- Hf2GaN (11-20) surface (R3m, no. 160), 7.9 Å slab: PBEsol computed band gap 0.0 eV
- ZrTa2Ge6 (C222, no. 21): TPSS density of states within about 0.4 eV of the Fermi level 0.279 states/eV per atom
- Al5P4Sb (Cm), neutral P vacancy (site 3 of 4), 30-atom cell, from the pure elements: PBEsol (remark: doubtful: it relaxed to a cell whose proportions differ from the given one's by over 8%) formation energy 4.1 eV
- Ba5O4 (I4/m), (101) surface, 9.3 Å film: r2SCAN+D3(BJ) electron affinity 2.4 eV
- InSbSe3 (P3m1), sheet, 1 layer: r2SCAN+D3(BJ) (remark: doubtful) ionization energy 5.4 eV
- InGa5N5As (Cm, no. 8), Si-for-Ga substitution (Si_Ga) (site 2 of 5), 1-in-15 replacement: HSE06 (remark: doubtful: it includes the strain energy of another functional's geometry) substitution energy 0.1 eV
- Ni2PtAg5 (Cmmm, no. 65): r2SCAN transverse speed of sound in a polycrystal 1.801 km/s, elastic Debye temperature 243.6 K
- Mg7InCu2Ga2 (I2_12_12_1, no. 24), distant pair: r2SCAN shortest distance between the two In atoms 5.200 Å
- NbMoS2Se2 (P-1, no. 2), neutral Nb vacancy (V_Nb), 24-atom simulation cell: r2SCAN+rVV10 (remark: doubtful: the average over energy may be far from the value at the Fermi level itself, and can even change the other way) density of states within about 0.4 eV of the Fermi level 0.400 states/eV per atom
- Re2SSe2Te (P-1, no. 2): LDA (remark: doubtful: it includes the strain energy of another functional's geometry) formation energy -0.4 eV/atom
- Cu2ZnSnSe4 (I-42m), Sc substituting for Sn, 1 in 4: PBEsol substitution energy -2.3 eV
- Mn2FeGa (110) surface (Fm-3m, no. 225), 4.1 Å slab: LDA net magnetic moment 2.2 μB/atom
- orthorhombic MgGeN2 (Pna21), As substituting for Mg, 12.5% As: TASK net spin moment of the cell 1 μB, largest spin moment on one atom 0.373 μB
- ZrOsAs (P31m, no. 157), Sb-for-As substitution (Sb_As) (next to 6 Os and 3 Zr), 1-in-9 replacement: PET-MAD-S 1.6 (machine-learned potential) substitution energy 0.8 eV
- Ba2CdSe2F2 (P-4m2, no. 115), neutral Se vacancy (V_Se), 28-atom cell, μi = μi(pure element): vdW-DF (remark: doubtful: it includes the strain energy of another functional's geometry) formation energy 2.8 eV
- Sc6In2N (111) surface (Fm-3m, no. 225), 10.3 Å slab: LDA work function 4.0 eV